First-principles data

PBEsol predicts that V$_{2}$Au(001) (C2/m) (11.8 Å thick film) has a surface energy σ of 1.81 J m⁻².

PET-OMat-S (machine-learned potential) predicts that the (110) surface of HfAuIn (I4/mmm) (9.5 Å film) has a surface energy σ of 1.03 J m⁻².

r2SCAN+rVV10 predicts that CaH$_{2}$PbO$_{2}$Br$_{2}$(010) (Cm) (5.8 Å thick film) (remark: doubtful: it includes the strain energy of another functional's geometry) has a surface energy σ of 0.57 J m⁻².

HISS predicts that the (10-11) surface of geikielite (MgTiO3) (R-3) (16.7 Å film) (remark: doubtful: it includes the strain energy of another functional's geometry) has a surface energy σ of 1.52 J m⁻².

r2SCAN+SOC predicts that Y$_{3}$GeC(100) (Cmcm) (5.5 Å thick film) (remark: doubtful: the cells may differ in a second way, such as a distortion that only some of them made, so their differences needn't come from the stated change) has a surface energy σ of 1.37 J m⁻².

HSE06 gives Pd$_{4}$AgO$_{8}$(110) (C2/m) (15.6 Å thick film) (remark: doubtful: it includes the strain energy of another functional's geometry) a surface energy σ of 0.67 J m⁻².

r2SCAN predicts that Ca$_{2}$Pd$_{4}$InSn(10$\bar{1}$0) (P$\bar{3}$m1) (3.9 Å thick film) has a surface energy σ of 1.23 J m⁻².

HSE06 predicts that Mg$_{2}$GeO$_{4}$(001) (Fddd) (5.4 Å thick film) has a surface energy σ of 0.99 J m⁻².

HSE06 gives Zr$_{2}$MoGe$_{2}$(100) (P4/mbm) (10.2 Å thick film) (remark: doubtful: it includes the strain energy of another functional's geometry) a surface energy σ of 2.51 J m⁻².

MACE-MPA-0 (machine-learned potential) gives TaSnSe$_{2}$(11$\bar{2}$0) (P$\bar{6}$m2) (6.8 Å thick film) a surface energy σ of 0.69 J m⁻².

r2SCAN predicts that Pd$_{2}$Sn$_{4}$Sb(10$\bar{1}$1) (R$\bar{3}$m) (7.7 Å thick film) has a surface energy σ of 0.49 J m⁻².

rev-vdW-DF2 gives HfPtSi(010) (P2$_{1}$/m) (7.8 Å thick film) (remark: doubtful: it includes the strain energy of another functional's geometry) a surface energy σ of 2.57 J m⁻².